Calculations on MgFeO₃ (No. 148) (+2% uniaxial deformation along [0001], cell otherwise fixed) with GGA-PBEsol yield a ⟨dNN⟩ of 1.905 angstrom, a shortest Fe–neighbor distance in the first coordination shell of 1.877 angstrom and a d_max from Fe to its first coordination shell of 1.881 angstrom.

Calculations on TaMoS₂Se₂ (No. 156) (biaxially strained by +3% in the (0001) plane, cell otherwise fixed) with PBE+D3(BJ) yield a ⟨dNN⟩ of 2.513 angstrom, a shortest S–neighbor distance in the first coordination shell of 2.449 angstrom and a d_max from S to its first coordination shell of 2.471 angstrom.

With PBE+D3(BJ), we obtain for Bi₄P₃Cl₃ (No. 12) (biaxially strained by -2.25% in the (001) plane, cell otherwise fixed) a ⟨dNN⟩ of 2.737 angstrom, a shortest P–neighbor distance in the first coordination shell of 2.294 angstrom and a d_max from P to its first coordination shell of 2.825 angstrom.

With GGA-PBEsol, we obtain for La₃Al₃N₂O₆ (No. 8) (+2.4% uniaxial deformation along [001], cell otherwise fixed) a ⟨dNN⟩ of 1.925 angstrom, a shortest Al–neighbor distance in the first coordination shell of 1.692 angstrom and a d_max from Al to its first coordination shell of 1.933 angstrom.

Calculations on LiAuO (No. 70) (-2.25% uniaxial deformation along [100], cell otherwise fixed) with GGA-PBE yield a ⟨dNN⟩ of 1.986 angstrom, a shortest Au–neighbor distance in the first coordination shell of 2.086 angstrom and a d_max from Au to its first coordination shell of 2.086 angstrom.

With GGA-PBEsol, we obtain for CsKFCl (P4/mmm) (on the lattice of CsRbFCl) a ⟨dNN⟩ of 3.094 angstrom and an average K-site bond length (6 nearest neighbors) of 3.214 angstrom.

Calculations on SnSSe (No. 186) (fixed WSSe cell) with PBE+D3(BJ) yield a ⟨dNN⟩ of 2.633 angstrom and an average Sn-site bond length (6 nearest neighbors) of 2.680 angstrom.

Calculations on AuPd₃ (No. 221) (fixed AuCu₃ cell) with GGA-PBEsol yield a ⟨dNN⟩ of 2.626 angstrom and an average Pd-site bond length (12 nearest neighbors) of 2.626 angstrom.

With rev-vdW-DF2, we obtain for a sheet of ZnSiS3 (on the lattice of CdSiS3) a ⟨dNN⟩ of 2.313 angstrom, a vertical height h between the lowest and highest atoms of 5.966 angstrom and an average Zn-site bond length (3 nearest neighbors) of 2.201 angstrom.

Calculations on alpha-bismuth orthoniobate (+1.5% shear, axes [100] and [010]) with GGA-PBEsol yield a ⟨dNN⟩ of 1.949 angstrom, a shortest Bi–neighbor distance in the first coordination shell of 2.146 angstrom and a d_max from Bi to its first coordination shell of 2.318 angstrom.

Calculations on AuAgIn₂Sn₆ (No. 5) (fixed AuCuIn₂Sn₆ cell) with GGA-PBEsol yield a ⟨dNN⟩ of 2.818 angstrom and an average Ag-site bond length (8 nearest neighbors) of 2.834 angstrom.

With GGA-PBE, we obtain for CoPd₂Ni (No. 123) (biaxially strained by +3% in the (110) plane, cell otherwise fixed) a ⟨dNN⟩ of 2.696 angstrom, a shortest Co–neighbor distance in the first coordination shell of 2.696 angstrom and a d_max from Co to its first coordination shell of 2.784 angstrom.

With GGA-PBE, we obtain for K₂TaNbO₆ (No. 25) (+3.6% shear, axes [001] and [100]) (remark: doubtful: the cells may differ in a second way, such as a distortion that only some of them made, so their differences needn't come from the stated change) a ⟨dNN⟩ of 2.102 angstrom, a shortest Nb–neighbor distance in the first coordination shell of 1.859 angstrom and a d_max from Nb to its first coordination shell of 2.252 angstrom.

Calculations on SnSiO4 (P21) (+0.75% shear strain between [001] and [010]) with GGA-PBEsol yield a ⟨dNN⟩ of 1.683 angstrom, a shortest Si–neighbor distance in the first coordination shell of 1.622 angstrom and a d_max from Si to its first coordination shell of 1.650 angstrom.

Calculations on orthorhombic zinc silicon nitride (No. 33) (+3% uniaxial deformation along [010], cell otherwise fixed) with GGA-PBE yield a ⟨dNN⟩ of 1.846 angstrom, a shortest Si–neighbor distance in the first coordination shell of 1.763 angstrom and a d_max from Si to its first coordination shell of 1.780 angstrom.

With GGA-PBE, we obtain for IrNi₇Ge₂Si₆ (No. 6) (biaxially strained by +3% in the (001) plane, cell otherwise fixed) a ⟨dNN⟩ of 2.352 angstrom, a shortest Ni–neighbor distance in the first coordination shell of 2.307 angstrom and a d_max from Ni to its first coordination shell of 2.927 angstrom.

Calculations on a sheet of WMoTe4 with GGA-PBEsol yield a ⟨dNN⟩ of 2.702 angstrom, a vertical height h between the lowest and highest atoms of 3.612 angstrom, a unit-cell edge length a of 3.486 angstrom, a cell parameter along the b axis of 6.040 angstrom and an average Te-site bond length (3 nearest neighbors) of 2.704 angstrom.

Calculations on ordered Ge₀.₁Si₀.₉ (No. 8) (+2% uniaxial deformation along [010], cell otherwise fixed) with GGA-PBEsol yield a ⟨dNN⟩ of 2.365 angstrom, a shortest Ge–neighbor distance in the first coordination shell of 2.406 angstrom and a d_max from Ge to its first coordination shell of 2.410 angstrom.

With GGA-PBE, we obtain for a two-dimensional (2D) nanosheet of NbSeTe a ⟨dNN⟩ of 2.676 angstrom, a vertical height h between the lowest and highest atoms of 3.498 angstrom, a unit-cell edge length a of 3.582 angstrom and an average Nb-site bond length (6 nearest neighbors) of 2.712 angstrom.

With GGA-PBE, we obtain for α-quartz germanium(IV) oxide (No. 154) (biaxially strained by +2.4% in the (0001) plane, cell otherwise fixed) a ⟨dNN⟩ of 1.769 angstrom, a shortest O–neighbor distance in the first coordination shell of 1.769 angstrom and a d_max from O to its first coordination shell of 1.772 angstrom.

With GGA-PBEsol, we obtain for CoNi2Pd (P3m1) (on the lattice of CoNi2Cu) a ⟨dNN⟩ of 2.398 angstrom and an average Pd-site bond length (12 nearest neighbors) of 2.515 angstrom.

Calculations on HfZr₂TiO₈ (No. 8) (biaxially strained by +1.5% in the (010) plane, cell otherwise fixed) with r2SCAN meta-GGA yield a ⟨dNN⟩ of 2.026 angstrom, a shortest Ti–neighbor distance in the first coordination shell of 1.945 angstrom and a d_max from Ti to its first coordination shell of 2.024 angstrom.

With GGA-PBE, we obtain for Nb₃Te₄ (No. 176) (biaxially strained by +1.5% in the (0001) plane, cell otherwise fixed) a ⟨dNN⟩ of 2.804 angstrom, a shortest Te–neighbor distance in the first coordination shell of 2.783 angstrom and a d_max from Te to its first coordination shell of 3.038 angstrom.

Calculations on MnFePtPd (No. 99) (fixed MnFePtNi cell) with GGA-PBEsol yield a ⟨dNN⟩ of 2.573 angstrom and an average Pd-site bond length (12 nearest neighbors) of 2.611 angstrom.